DFT results

[DFT (PBEsol)] ordered AlP0.6As0.4 (space group Imm2), at p = 1 GPa: V/N = 21.1 Å³/atom